First-principles data

Na2BiSbO6 (R3) was studied in DFT (LDA) (remark: doubtful: it includes the strain energy of another functional's geometry), where its mixing energy relative to NaSbO3 and NaBiO3 in the R-3 structure equals 2.041 meV/atom.